Calculated properties

We ran r2SCAN+rVV10 on an yttrium dodecaboride (110)/calcium pyroniobate (110) junction (remark: this method failed a lab check: work of separation) and found that its work of separation is 1.38 J m-2.